[DFT (PBE)] MnFeGa (P6₃/mmc): net magnetic moment μ = 1.64 μB/atom
[SCAN] Co₂Pd (P3̄m1), (0001) plane strained biaxially by +1.5%: net magnetic moment μ = 1.33 μB/atom
[DFT (PBE)] Ba₂TiMnSb₄ (I4̄m2), +0.75% shear, axes [110] and [001] (remark: doubtful): net magnetic moment μ = 0.38 μB/atom
[DFT (PBEsol)] Cs2NiO2 (I4/mmm), -0.8% biaxial strain in the (001) plane: net magnetic moment μ = 0.40 μB/atom
[DFT (PBE)] rhombohedral Cr₂S₃ (remark: not the ground state): net magnetic moment μ = 1.20 μB/atom
[PBE+U] Tl₂MnI₆O₁₈ (R3̄): net magnetic moment μ = 0.11 μB/atom
[DFT (PBEsol)] Mn₆AgNi (P4/mmm) (remark: doubtful): net magnetic moment μ = 0.40 μB/atom
[revPBE] TiScAl₂O₆ (R3): net magnetic moment μ = 0.10 μB/atom